Computed values

Crystal & Space group & Case & Functional & Remark & Result \\
\hline
hydroxylated monoclinic HfO2(-111), with 2.3 terminal OH and 2.3 bridging OH per nm² & - & gain peak (mostly the O-H stretch of hydrogen-bonded OH bonded to two Hf) in the infrared difference spectrum (after less before, reacting groups only, field normal to the surface, 20 cm-1 line width) of the step O-H* + ZrCl4 → O-ZrCl3* + HCl, 1.3 nm² cell & r2SCAN+rVV10 & such values missed their lab check in r2SCAN+rVV10; the product may have lower forms & harmonic frequency 3073 cm⁻¹ \\
3C-SiC & F-43m & Gd_Si center, charge -1 & HSE06 (partly with r2SCAN force constants) + T-matrix & not checked against measurements; the defect's scattering is probably a little low; a charged defect's resonance can depend on the cell's size; from a small supercell, whose images affect the defect strongly & lowest phonon scattering resonance frequency (sharp or broad) from phase-shift analysis 3.2 THz \\
N vacancy in the near-interface region of a SiO2/Si3N4 heterostructure & - & 1.8 Å into the amorphous Si3N4 from interface 1 & DFT (r2SCAN) & one site in one model; shallow levels aren't counted; the defect moves or rebonds away from this site & lowest-formation-energy charge state with the Fermi level at the valence band edge of amorphous Si3N4 1 e; q at EF = E_CBM of amorphous Si3N4 -1 e \\
non-crystalline In-Zn oxide of metal composition In:Zn = 1:2 & - & In atom (bonded to 6 O; 3.41 Å from the defect) at interstitial H (charge +1; as a hydroxyl; nearest metals Zn at 2.2 Å, Zn at 2.5 Å, In at 2.6 Å, In at 2.6 Å and In at 2.8 Å) & LAK on r2SCAN geometries & such values missed their lab check, which had only other elements; a learned potential made the glass; the sign means little, as η is near 1 & C_Q (e²qQ/h) of ¹¹⁵In 131 MHz \\
wurtzite GaN with Sr on 8.33% of the cation sites and Zr on 8.33% of the cation sites & - & stress-free, one quasi-random Ga40Sr4Zr4N48 cell & r2SCAN+rVV10 & - & average Born effective charge of N perpendicular to the c axis -2.75 e; mean Z*33 of N (3 ∥ c) -2.91 e \\
gaseous ScCl2(NHtBu) & - & name: (tert-butylamido)dichloroscandium & G0W0@ωB97X-D3(BJ)//ωB97X-D3(BJ) & not checked against measurements & binding energy of occupied level 1, counted from the highest, with levels of like energy grouped 9.4 eV; binding energy of occupied level 2, counted from the highest, with levels of like energy grouped 11.3 eV; binding energy of occupied level 3, counted from the highest, with levels of like energy grouped 11.5 eV; binding energy of occupied level 4, counted from the highest, with levels of like energy grouped 11.6 eV; binding energy of occupied level 5, counted from the highest, with levels of like energy grouped 11.7 eV; binding energy of occupied level 6, counted from the highest, with levels of like energy grouped 12.1 eV \\
dimerized Si(100)-(2×1) with one terminal Si-F bond per dimer atom & - & etch step Br2(g) → Br (on a further Si) + Br (on a further Si), with the surface's Si-Si parted (the first reaction of Br2 near the Si-Si back bond of (*Si)SiF3; once the site has reacted with 2 F2), 1.18 nm² cell & HSE06-D3(BJ)//r2SCAN+rVV10 & r2SCAN+rVV10 missed its lab check on barriers; another bond may react more easily & ΔE‡ relative to the adsorbed reactants 0.56 eV; transition-state energy relative to the separated reactants 0.29 eV; reverse barrier 3.05 eV; overall activation energy (maximum energy increase from any state to any subsequent state) 0.56 eV \\
amorphous multicomponent oxide with In, Ga and Zn cations in a mole ratio of 1:2:1 & - & Zn atom (with a share of the trapped electrons; neighbours O at 1.95, 1.97 and 2.00 Å; nearest metal In at 2.64 Å; 5.17 Å from the defect) at interstitial H (charge -1; as a hydroxyl; nearest metals In at 2.6 Å, In at 2.6 Å, Ga at 2.7 Å, Ga at 2.8 Å and Ga at 3.0 Å) & HSE06 on r2SCAN geometries & such values missed their lab check; a learned potential made the glass; metals trap two of the electrons, and in HSE06 such forms are almost never as stable as charge +1; includes a lasting rearrangement of the glass & electric quadrupole interaction constant C_Q(⁶⁷Zn) 14.2 MHz; quadrupole asymmetry parameter η 0.47 \\
a regular Si-Si bond with added F near the interface of SiO2 on Si0.5Ge0.5(001) strained to Si & - & 1.6 Å into the Si0.5Ge0.5 from interface 1 & hybrid DFT (HSE06) & one site in one model; not checked against measurements & passivation energy ΔE_pass w.r.t. molecular F2 at EF − E_VBM = Eg/2 in Si0.5Ge0.5 (< 0 if exothermic) -2.85 eV; passivation energy ΔE_pass with HF as precursor and 1/2 H2 as by-product (negative = exothermic), EF at midgap of Si0.5Ge0.5 0.06 eV \\
cubic Rh & Fm-3m & I randomly substituted for Rh, 5.8 per 100 lattice sites & DFT (PBEsol) & - & minimum interatomic distance r_min for I-I pairs 3.15 Å; d_min(I–Rh) 2.54 Å; minimum interatomic distance r_min for Rh-Rh pairs 2.60 Å \\
the aqueous cleavage of the Y-O bond of YCl2(H2O)-OY(OH)2(H2O) (a cluster model of Y2O3) by H2O2 (keeping its O-O bond) & - & 3 further explicit waters, etchant at 1 mol/L, a path on which the metal first binds the new group & ωB97M-V/C-PCM//B3LYP-D4 & this method missed its lab check; includes the metal's uptake of water; the metal may hold too few waters; forms with a further bridge, which can be much lower, were left out & Gibbs free energy of the reactant complex relative to the separated reactants at 25 °C -136.0 kJ mol⁻¹; Gibbs free energy of the first transition state (Y-O bond formation) relative to the separated reactants at 25 °C -143.4 kJ mol⁻¹; ΔG of the second intermediate vs. separated reactants (bond intact, new ligand other than H2O on the metal, 25 °C) -192.4 kJ mol⁻¹; ΔG‡ for Y-O cleavage with H transfer via TS3 measured from the separated reactants at 25 °C -133.4 kJ mol⁻¹; Gibbs energy ΔG of the post-reactive complex relative to the reactants at infinite separation (25 °C) -145.4 kJ mol⁻¹ \\
ZrSiO4 & I41/amd & interstitial H next to interstitial H, charge 0, C2 symmetry & HSE06 at r2SCAN's lattice & - & hydrogen–hydrogen bond distance in the defect centre 0.736 Å \\
amorphous SiO2 with 4.1 OH per nm² & - & band of the antisymmetric C-H stretch of CH3 bonded to N (the higher in wavenumber of 2 such; one mode per cell) at the reacting site after the step O-H* + (O)2Hf(NEtMe)2* → (O)3Hf(NEtMe)* + HNEtMe (earlier: Hf(NEtMe)4 binds at O-H and loses NEtMe as HNEtMe, then the grafted group loses NEtMe as HNEtMe to another O-H), 1.5 nm² cell & rev-vdW-DF2 & such values missed their lab check in r2SCAN+rVV10; one small patch, and a learned potential made the glass; the product may have lower forms & harmonic frequency 3012 cm⁻¹ \\
gas-phase protolysis MnCp2 + CH3SH → Mn(CH3S)Cp + CpH & - & - & ωB97X-D3(BJ) & - & H–S interatomic distance for the bond undergoing reaction in the second reactant 1.34 Å; MBO of the reacting H–S bond in reactant 2 0.98 \\
an O vacancy with added N near the interface of amorphous Al2O3 on β-Ga2O3(-201) & - & 1.1 Å into the amorphous Al2O3 from interface 1 & DFT (r2SCAN) & one site in one model; a lower structure may be missing; not checked against measurements & binding energy of N relative to a free N atom (positive if bound), charge state +2 before and after binding 3.24 eV; binding energy (positive if bound) relative to a free N atom (Fermi level at mid-gap of β-Ga2O3) 4.41 eV \\
N-vacancy defect near the interface between SiO2 and GaN(1-100) & - & 6.2 Å into the GaN from interface 1, at a site bonded to 4 Ga & HISS & one site in one model; the same calculation in HSE06 missed its lab check & +3/+1 CTL relative to the GaN VBM 0.80 eV; +1/0 CTL relative to the GaN VBM 3.43 eV; 0/-1 CTL relative to the GaN VBM 3.57 eV \\